DFT results

| formula | symmetry | system | method | remark | result |
|---|---|---|---|---|---|
| shorted SrRuO<sub>3</sub>(001)/BaTiO<sub>3</sub>(001)/SrRuO<sub>3</sub>(001) MFM stack (tetragonal P4mm ferroelectric, SrO electrode termination) | - | 17 cation planes thick, ending in TiO2, cubic perovskite SrRuO3 strained to fit the film, abrupt single-domain model, with Hf in place of all the outermost cations at its top interface, polarized toward the top interface, planes counted from the interface that the polarization points away from | r²SCAN+rVV10 | not checked against measurements | layer-averaged cation Bader charge (cation layer 1) 2.30 e; layer-averaged cation Bader charge (cation layer 2) 1.56 e; layer-averaged cation Bader charge (cation layer 3) 2.30 e; layer-averaged cation Bader charge (cation layer 4) 1.56 e; layer-averaged cation Bader charge (cation layer 5) 2.30 e; layer-averaged cation Bader charge (cation layer 6) 1.56 e |
| the reaction Al(N(CH3)3)* → Al* + N(CH3)3* on Al/Ni-terminated NiAl(110) | - | - | harmonic transition-state theory on optB88-vdW//rev-vdW-DF2 | the same calculation in rev-vdW-DF2 missed its lab check on barriers | log10 of the forward rate constant in s⁻¹ at 200 °C 4.6; log10 of the forward rate constant in s⁻¹ at 300 °C 6.2; log10 of the forward rate constant in s⁻¹ at 400 °C 7.3; log10 of the backward rate constant in site⁻¹ s⁻¹ at 300 °C and unit coverages 8.9 |
| adsorbed CH<sub>3</sub>CH<sub>2</sub>C(O)CHCHC on Rh(211) | - | - | RPBE//rev-vdW-DF2 | the same calculation in rev-vdW-DF2 missed its lab check | ΔE<sub>f</sub> (vs. CH<sub>4</sub>(g), H<sub>2</sub>O(g), H<sub>2</sub>(g)) 7.14 eV |
| wurtzite GaN with Zn on 18.8% of the cation sites and compensating vacancies on 6.25% of the N sites | - | stress-free, one quasi-random Ga39Zn9N45 cell | r²SCAN+rVV10 | - | average volume per cation 23.26 Å3; c-to-a ratio 1.625; average internal cell parameter u, in units of c 0.3788 |
| c-boron phosphide | - | H incorporated on the P sublattice | DD-RSH-CAM | - | (0/+) thermodynamic transition level above the valence band edge 0.59 eV; donor ionization energy (0/+) 1.37 eV; acceptor ionization energy (-/0) 1.53 eV; (-/0) thermodynamic transition level below the conduction band edge 0.42 eV |
| clean molybdenum (110) surface | - | reaction HfCl4 → HfCl3* + Cl* at a full inhibitor layer of butylphosphonic acid (bound by BuPO3H2 → PC4H10O3* + ½ H2; 5.9 per nm²), less one molecule per cell,, 1.54 nm² cell, gas at 10 Pa | transition-state theory on r²SCAN+rVV10 | not checked against measurements; a lower path may exist; an unconfirmed saddle; the product can fall back, so it assumes a further step that takes 1 s; the reference layer relaxed to a lower form; the top may be a constrained point on the way into the layer; with estimated vibrations | log10 of the net rate per site in s⁻¹ at 150 °C, ignoring competing reactions -27.1; log10 of the net rate per site in s⁻¹ at 250 °C, ignoring competing reactions -24.5; log10 of the net rate per site in s⁻¹ at 350 °C, ignoring competing reactions -22.7 |
| amorphous Ga-Zn mixed oxide with a molar Ga-to-Zn ratio of 5:1 | - | metal atom (of those within 4 Å) whose 1s level changes most at an O vacancy (charge +2) | r²SCAN ΔSCF | not checked against measurements; a learned potential made the glass; some sites include a lasting rearrangement of the glass | site-to-site variation (1σ) in the Ga 2p core-level shift across the 7 sites where the atom in question is Ga 0.47 eV |
| amorphous InGaZnO<sub>4</sub> generated with a cooling rate of 270 K/ps | - | In atom (neighbours O at 2.06, 2.12, 2.15 and 2.16 Å; nearest metal Zn at 2.82 Å; 2.1 Å from the defect) at an O vacancy holding one H (charge 0; as H on metal; the missing O was bonded to 1 In, 1 Ga and 1 Zn; nearest metals Zn at 1.7 Å, In at 2.1 Å, Ga at 2.5 Å, Zn at 3.2 Å and Zn at 3.5 Å) | LAK on r²SCAN geometries | not checked against measurements; a learned potential made the glass; the isotropic part lacks core polarization; this form is never the stable one in HSE06 | ¹¹⁵In hyperfine tensor average (A<sub>xx</sub> + A<sub>yy</sub> + A<sub>zz</sub>)/3 999 MHz; ¹¹⁵In hyperfine coupling tensor principal component (smallest in magnitude) 930 MHz; ¹¹⁵In A-tensor principal value (middle by absolute value) 943 MHz; principal hyperfine parameter A<sub>ii</sub> of ¹¹⁵In (largest in magnitude) 1124 MHz |
| Si–O bond scission in aqueous Si(OH)<sub>3</sub>-OSi(OH)<sub>3</sub>, a molecular model of SiO<sub>2</sub>, by H2O with the aid of HF | - | 3 further explicit waters, etchant at 1 mol/L, associative path | LC-ωPBE-D3(BJ)/SMD//B3LYP-D4 | this method missed its lab check | Gibbs free energy of the reactant complex relative to the separated reactants at 25 °C 13.4 kJ mol⁻¹; relative Gibbs free energy of TS1 (Si-O bond forming and 2 H transfers, 25 °C, separated reactants set to zero) 87.2 kJ mol⁻¹; ΔG(INT) vs. separated reactants (adduct, 25 °C) 73.4 kJ mol⁻¹; ΔG(TS2, Si–O cleavage + 2 H transfers) vs. separated reactants at 25 °C 86.6 kJ mol⁻¹; relative free energy of the product complex (PC) at 25 °C, with the sum of the isolated reactants set to zero 33.0 kJ mol⁻¹ |
| a-SiOCN (11 at.% H, Si<sub>40</sub>O<sub>40</sub>N<sub>18</sub>C<sub>10</sub>H<sub>14</sub> supercell) | - | reaction Si-N + NH3 → Si-NH2 + H-N of one molecule with one Si-N bond, at one 1.73 Å bond picked as typical, with the attacked Si bonded to 2 O, 1 N and 1 C, and the leaving N to 3 Si at angles of 116° and 118° to the bond | transition-state theory on r²SCAN+rVV10 | not checked against measurements; the glass is a bond-switching model; the attacked bond doesn't fully break; a higher saddle may lie on the way; no tunnelling or back reaction | log10 of the pre-exponential factor in s⁻¹ at 900 °C, including the zero-point contribution 10.6 |
| silanol-terminated SiO<sub>2</sub> (α-cristobalite, (101) face) with 4.9 single ≡Si–OH sites per nm² | - | C atom (in C6H19BHfN3O2; bonded to 3 H and N; one of 6 alike) of the adsorbed product of the step B-O-H* + Hf(NMe2)4 → B-O-Hf(NMe2)3* + HNMe2 (earlier: BCl3 binds at O-H and loses Cl as HCl, then H2O replaces the grafted group's Cl with OH, releasing HCl (twice)), coverage 0.61 per nm² | PBEsol ΔSCF on r²SCAN+rVV10 geometries | not checked against measurements; the product may have lower forms | C 1s ΔBE (ref.: C bound to 3 H and 1 N in gaseous Hf[N(CH3)2]4) -0.22 eV |
| beta-silicon nitride | - | pair made of C incorporated on the N sublattice and H at an interstitial site, charge -1, spin 1/2, on the N site with 3 Si at a mean 1.74 Å, about Cs symmetry | DD-PBE0 on HSE06 geometries | this charge is never the stable one | N↑ − N↓ summed over all C atoms 0.02 electrons; N↑ − N↓ summed over all H atoms 0.01 electrons; N↑ − N↓ summed over all N atoms 0.35 electrons; N↑ − N↓ summed over all Si atoms 0.62 electrons |
| rutile cell of 8 TiO<sub>2</sub> formula units with 4 Ti replaced with Sc and 2 O atoms removed | - | lowest arrangement found, stress-free, space group P1, the ideal rutile cell's axes a ≤ b | PBEsol | the same calculation in r2SCAN+rVV10 missed its lab check; the rutile cell is probably only metastable; undoped rutile TiO2 comes out much too soft | soft TO mode frequency for E ∥ a 84 cm^-1; frequency of the b-polarised soft phonon 296 cm^-1; soft-mode frequency along the c axis 289 cm^-1; relative contribution of the soft mode to the lattice dielectric constant along a 0.23; fraction of the b-axis ionic permittivity due to the soft mode 0.17; proportion of the ionic dielectric response along c arising from the soft phonon 0.12 |
| polar Pca2₁ Hf<sub>0.5</sub>Zr<sub>0.5</sub>O<sub>2</sub> containing La on 6.25% of cation sites together with compensating O-site vacancies on 1.56% of O sites | - | (111) film at -1% biaxial strain, one quasi-random Hf15Zr15La2O63 cell, uniform polarization reversal through the tetragonal structure | r2SCAN | the same calculation in r2SCAN+rVV10 missed its lab check; the tetragonal structure is distorted; real films switch at far lower fields | theoretical intrinsic coercivity from the steepest slope of the polarization-reversal path, forward 8.0 MV/cm; intrinsic coercive field from the maximum slope of the switching path, backward 5.5 MV/cm |
| gaseous Ti(NHMe)(OMe)3 | - | name: trimethoxo(methylamido)titanium | ωB97M-V//ωB97X-D3(BJ) | - | nitrogen 2p content of the orbital vacated by vertical electron removal 70 %; hydrogen 1s content of the orbital vacated by vertical electron removal 10 %; titanium 3d content of the orbital vacated by vertical electron removal 8 %; oxygen 2p content of the orbital vacated by vertical electron removal 7 %; RMS radius of the vertically ionized orbital 1.6 angstrom |
| surface-hydroxylated m-HfO<sub>2</sub>(-111) (2.3 OH_t and 2.3 OH_br per nm²) | - | C atom (bonded to 2 H and 2 C) of intact adsorbed EtCOOH, coverage 0.76 per nm² | r²SCAN on r²SCAN+rVV10 geometries | at best metastable, as a reacted form is lower | net Bader charge of the carbon atom in the ground state 0.04 e; C Bader charge (core-hole state, incl. hole charge) -1.08 e; number of electrons gained by the adsorbate on core-hole formation from Bader analysis, which overestimates the charge transfer 0.11 |
| amorphous In-Ga-Zn oxide (In:Ga:Zn = 2:2:1) | - | O atom (bonded to 2 In and 1 Ga; 3.03 Å from the defect) at interstitial H (charge -1; as a hydroxyl; nearest metals Ga at 2.3 Å, Ga at 2.8 Å, In at 2.9 Å, Zn at 2.9 Å and In at 3.3 Å) | r2SCAN | such values missed their lab check; a learned potential made the glass; metals trap two of the electrons, and in HSE06 such forms are almost never as stable as charge +1; includes a lasting rearrangement of the glass | NQCC C_Q for ¹⁷O 5.86 MHz; electric field gradient asymmetry parameter 0.45 |
| electron-induced loss of a singly charged iodine cation from gas-phase MgClI leaving neutral MgCl and 2 free electrons | - | - | ωB97M-V//ωB97X-D3(BJ) | not checked against measurements | thermochemical threshold E<sub>th</sub>(0 K) 13.71 eV |
| interstitial metal atom, Cu, in a-SiN:H with hydrogen concentration of 20 at.% | - | charge 0, mean over cells' lowest sites | HSE06 on r²SCAN geometries | not checked against measurements; the glass is a bond-switching model; the glass settled further in some cells; the guest binds to a flaw of the glass in some cells | E<sub>sol</sub> vs. isolated Cu atom -1.00 eV |
| amorphous In-Ga oxide (In:Ga = 1:5) | - | In atom (with a share of the trapped electrons; neighbours O at 2.13, 2.14, 2.15, 2.24 and 2.49 Å; nearest metal Ga at 2.92 Å; 2.0 Å from the defect) at an O vacancy (charge 0; the missing O was bonded to 2 In and 2 Ga; nearest metals In at 2.0 Å, In at 2.0 Å, Ga at 2.1 Å, Ga at 2.5 Å and Ga at 3.1 Å) | HSE06 ΔSCF on r²SCAN geometries | not checked against measurements; a learned potential made the glass | ΔBE(In 3d) relative to the In mean in the defect-free film -0.75 eV |
| one Rh atom on suspended graphene with a H-saturated double vacancy, each of its 4 edge atoms bearing one H | - | - | HSE06+rVV10 on r²SCAN+rVV10 geometries | not checked against measurements; a trap on the path costs more to leave; leaving the opening costs more | permeation barrier across the sheet, referenced to the landing site 0.61 eV |
| InTaS<sub>2</sub> | P6<sub>3</sub>/mmc | r2SCAN structure | PBEsol + Boltzmann transport with a constant relaxation time | the same calculation in r2SCAN missed its lab check on Hall coefficients for a constant mean free path; without dispersion, so weakly bound layers or chains may lie too far apart; so anisotropic that a polycrystal's value can lie far from the mean | low-field Hall coefficient R<sub>0</sub> for H ∥ a at T = 295 K 1.63 ×10⁻¹⁰ m³/C; R<sub>H</sub> (ordinary, B → 0, B ∥ c, T = 295 K, negative if electron-like) -3.03 ×10⁻¹⁰ m³/C; ordinary ⟨R<sub>H</sub>⟩ (295 K, B → 0, orientation average) 0.075 ×10⁻¹⁰ m³/C |
| an isolated pair of neutral As and Nb atoms | - | lowest electronic state found, head-on collision, by centre-of-mass energy | scalar-relativistic CCSD(T) | not checked against measurements | turning-point distance for a collision energy of 1 eV 1.799 angstrom; turning-point distance for a collision energy of 3 eV 1.733 angstrom; turning-point distance for a collision energy of 10 eV 1.591 angstrom; turning-point distance for a collision energy of 30 eV 1.381 angstrom; turning-point distance for a collision energy of 100 eV 1.110 angstrom; turning-point distance for a collision energy of 300 eV 0.855 angstrom |
| CH<sub>3</sub>CN(a) → CH<sub>2</sub>CN(a) + H(a) on CoSi(100)-Co/Si | - | - | rev-vdW-DF2 | - | r(C···H) of the scissile bond in the transition structure 1.56 angstrom; ν‡ (magnitude of the imaginary frequency, fixed slab) 873 cm^-1; net adsorbate charge at the transition state from Bader analysis -0.42 e; ZPE difference between transition state and initial state -0.15 eV |